Simulation summary

compound & space group & system & lab value & theory & result \\
\hline
iron palladium (FePd) & R$\bar{3}$m, No. 166 & (11$\bar{2}$0) facet, 6.7 Å film & - & DFT-LDA & N(E) within ~0.2 eV of E$_{F}$ 1.017 states/eV per atom; spin polarization near E$_{F}$ -55.98 %; maximum site-projected spin moment 3.145 μB \\
Au$_{9}$HgSn$_{2}$ (100) & C2, No. 5 & 4.4 Å film & - & PET-MAD-S 1.6 (machine-learned potential) & E$_{surf}$ 0.72 J/m² \\
PbSbO$_{2}$Br & I4mm, No. 107 & $\mathrm{V_{Sb}}$ (q = 0), 25-atom cell, from the pure elements & - & SevenNet-l3i5 (machine-learned potential) & ΔE$_{f}$ 3.62 eV \\
wurtzite indium monophosphide (10$\bar{1}$0) & P6$_{3}$mc, No. 186 & 10.9 Å film & InP (F-43m): surface energy = 0.86 J/m² (single crystal, (110) face, indentation bend fracture) & DFT (PBE) & E$_{surf}$ 0.52 J/m² \\